LiLaS2 (R-3m) by MACE-MPA-0+D3(BJ) (machine-learned potential) -> lowest q = 0 optical phonon frequency ν_opt (minus sign if imaginary) 140.3 cm^-1
Ti5SSe9 (P3m1) by rVV10 -> lowest q = 0 optical phonon frequency ν_opt (minus sign if imaginary) 16.72 cm^-1
Ti5WCu4 (P4/mmm) by MACE-MPA-0 (machine-learned potential) -> lowest q = 0 optical phonon frequency ν_opt (minus sign if imaginary) 60.97 cm^-1
TaTiCu (P4/nmm) by PET-OMat-S (machine-learned potential) -> lowest q = 0 optical phonon frequency ν_opt (minus sign if imaginary) 61.22 cm^-1
H8NC3Cl (P21/c), -1.2% uniaxial strain along [010] by DFT-PBEsol -> lowest q = 0 optical phonon frequency ν_opt (minus sign if imaginary) 34.04 cm^-1, relative permittivity εr (electronic contribution, averaged over directions) 2.576, zero-frequency electronic refractive index (directional average) 1.605
Sr3ZnS4 (P4/mmm) by DFT-PBEsol -> lowest q = 0 optical phonon frequency ν_opt (minus sign if imaginary) -166.6 cm^-1
LiTaPt2 (P4/mmm) by MACE-MPA-0 (machine-learned potential) -> lowest q = 0 optical phonon frequency ν_opt (minus sign if imaginary) 77.01 cm^-1
V2RhNi (P4/mmm) by hybrid DFT (HSE06) -> lowest q = 0 optical phonon frequency ν_opt (minus sign if imaginary) 121.6 cm^-1
Li3GaN2 (Ia-3), biaxial ε∥ = -1%, (110) plane by DFT-PBEsol -> lowest q = 0 optical phonon frequency ν_opt (minus sign if imaginary) 147.9 cm^-1, relative permittivity εr (electronic contribution, averaged over directions) 5.130, zero-frequency electronic refractive index (directional average) 2.265
K2Ru4As3P (Amm2) by SevenNet-l3i5 (machine-learned potential) -> lowest q = 0 optical phonon frequency ν_opt (minus sign if imaginary) 71.35 cm^-1
Na2GeN2 (C2/m) by DFT-PBEsol -> lowest q = 0 optical phonon frequency ν_opt (minus sign if imaginary) 96.35 cm^-1
La3AgN3 (P4/mmm) by DFT-PBEsol -> lowest q = 0 optical phonon frequency ν_opt (minus sign if imaginary) 88.75 cm^-1
K2CdSiSe4 (I-42m) by DFT-PBEsol -> lowest q = 0 optical phonon frequency ν_opt (minus sign if imaginary) 34.46 cm^-1, relative permittivity εr (electronic contribution, averaged over directions) 4.853, zero-frequency electronic refractive index (directional average) 2.203
Au4Ge (I4/m) by PET-OMAD-S (machine-learned potential) -> lowest q = 0 optical phonon frequency ν_opt (minus sign if imaginary) 55.48 cm^-1
La3Rh2NiSn3 (P-62m) by DFT-PBEsol -> lowest q = 0 optical phonon frequency ν_opt (minus sign if imaginary) 84.96 cm^-1
V2Cu3Pd3 (Fmmm) by MACE-MPA-0 (machine-learned potential) -> lowest q = 0 optical phonon frequency ν_opt (minus sign if imaginary) 61.32 cm^-1
CaSeF (C2/m) by DFT (r2SCAN) -> lowest q = 0 optical phonon frequency ν_opt (minus sign if imaginary) -40.95 cm^-1, relative permittivity εr (electronic contribution, averaged over directions) 3.631, zero-frequency electronic refractive index (directional average) 1.905
Cs2AlGaS4 (C2) by DFT-PBEsol -> lowest q = 0 optical phonon frequency ν_opt (minus sign if imaginary) 31.02 cm^-1
NaBiPb2O6 (C2/m) by DFT-PBEsol -> lowest q = 0 optical phonon frequency ν_opt (minus sign if imaginary) -74.65 cm^-1
ScAg5 (C2/m) by DFT-PBEsol -> lowest q = 0 optical phonon frequency ν_opt (minus sign if imaginary) 90.45 cm^-1
Ge4Si7C (P3m1) by GFN1-xTB (tight binding) -> lowest q = 0 optical phonon frequency ν_opt (minus sign if imaginary) -42.64 cm^-1
Sb2Ga3P4As (R3m) by PET-OMAD-S (machine-learned potential) -> lowest q = 0 optical phonon frequency ν_opt (minus sign if imaginary) -32.55 cm^-1
TiNbRh6Tl4 (Cmmm) by PET-MAD-S 1.6 (machine-learned potential) -> lowest q = 0 optical phonon frequency ν_opt (minus sign if imaginary) 48.93 cm^-1
AgCuBi2O2S2 (P-4m2) by MACE-MPA-0+D3(BJ) (machine-learned potential) -> lowest q = 0 optical phonon frequency ν_opt (minus sign if imaginary) -54.30 cm^-1